Simulation summary

[PET-MAD-S 1.6 (machine-learned potential)] sodium silver thallium sulfide (Na2AgTl3S6) (space group C2/m, #12): mean atomic volume = 21.7 Å³ per atom